Calculated properties

When the reaction C11H19O2* + H2 → Hthd + H* at a full inhibitor layer of 2,2,6,6-tetramethyl-3,5-heptanedione (enol) (bound by Hthd + OH* → C11H19O2* + H2O; 1.4 per nm²) on non-crystalline SiO$_{2}$ with 4.1 surface OH groups per square nanometer (supercell area of 1.45 nm²) is calculated with r2SCAN+rVV10 (remark: this method missed its lab check on layers' densities and losses; one patch of a glass that a learned potential made; the reference surface relaxed to a lower form; the slab has a lower form), the activation barrier relative to the adsorbed state is 1.95 eV, the apparent barrier (transition state vs. separated reactants) is 1.88 eV, the E(adsorbed products) − E(separated reactants) is 0.58 eV, the reaction energy including product desorption, relative to the separated reactants is 1.49 eV and the desorption energy E$_{des}$ of the gas-phase product is 0.91 eV.